First-principles data

| Crystal | Space group | System | experiment | Theory | Remark | Result |
|---|---|---|---|---|---|---|
| BaAg$_2$O$_2$ | I4$_1$/amd | - | - | GGA-PBEsol | - | lattice constant a 5.816 Å; lattice constant c 10.74 Å; density 7.036 g/cm³; mean distance to the nearest neighbour 2.160 Å; mean distance from Ba to its 6 nearest neighbours 2.799 Å |
| In$_2$Ga$_3$AlAsP$_5$ | Cm | - | - | MACE-MPA-0 (machine-learned potential) | - | longitudinal speed of sound in a polycrystal 5.423 km/s; transverse speed of sound in a polycrystal 2.932 km/s; elastic Debye temperature 341.8 K |
| CdZnSeTe(11$\bar{2}$0) surface | R3m | 19.7 Å film | - | r²SCAN | doubtful: it includes the strain energy of another functional's geometry | surface energy 0.34 J/m² |
| ε-Hf$_3$N$_2$ | - | - | a = 3.206, c = 23.26 Å (ε, X-ray powder diffraction) | r²SCAN | - | lattice constant a 3.209 Å; lattice constant c 23.31 Å |
| Co$_2$NiSi$_6$(11$\bar{2}$0) surface | P$\bar{3}$m1 | 5.7 Å film | - | GGA-PBE | - | work function 4.73 eV |
| B1 LiF(001) surface | - | 17.6 Å film | LiF (Fm-3m): electron affinity = 1 eV (nanostructure, 15 nm nanocrystalline film on Si(001), not epitaxial, (e) | GGA-PBE | - | electron affinity 0.76 eV |
| W2SSe3 | P2/m | sheet, 1 layer | - | PET-OMat-S+D3(BJ) (machine-learned potential) | - | cleavage energy 0.54 J/m² |
| Al$_6$PN$_2$As$_3$ | P31m | - | - | DFT-LDA | - | highest zone-centre vibration of the computed cell 633.1 cm⁻¹; energy of mixing from Al2PAs and Al2NAs in the P3m1 structure -32.83 meV/atom |